DFT results

cubic BaSb<sub>3</sub>Te<sub>4</sub> [Pm-3m, #221] (wavelength: 633, thickness: 10) was studied in DFT (PBEsol), where its reflectance difference between polarizations at 633 nm equals 0 points.
tetragonal BaNb<sub>2</sub>O<sub>5</sub> [I4<sub>1</sub>/amd, #141] (wavelength: 633, thickness: 10) was studied in DFT (PBEsol), where its reflectance difference between polarizations at 633 nm equals 29 points, its ⟨σ<sub>abs</sub>⟩/V over the 400–700 nm band for a small sphere in H₂O equals 16.1 μm² per μm³, its ⟨σ<sub>abs</sub>⟩/V over the 700–1350 nm band for a small sphere in H₂O equals 27.8 μm² per μm³ and its imaginary part of the interband dielectric function averaged over 800–2500 nm equals 4.1.
tetragonal ScHfN<sub>2</sub> [I4<sub>1</sub>/amd, #141] (wavelength: 633, thickness: 10) was studied in DFT (PBEsol), where its reflectance difference between polarizations at 633 nm equals 5 points.
cubic KMoO<sub>3</sub> [Pm-3m, #221] (wavelength: 633, thickness: 10) was studied in DFT (PBEsol), where its reflectance difference between polarizations at 633 nm equals 0 points and its color coordinate difference a* − b* equals 72.
tetragonal CaPd<sub>2</sub>Si<sub>2</sub> [I4/mmm, #139] was studied in DFT (r2SCAN), where its reflectance difference between polarizations at 633 nm equals 12 points and its E<sub>p</sub>,mid/E<sub>p</sub>,max of the three principal plasma energies equals 0.94.
Within DFT (PBEsol), cubic MgPd<sub>2</sub>Sn [Fm-3m, #225] (wavelength: 633, thickness: 10) is found to have a reflectance difference between polarizations at 633 nm of 0 points.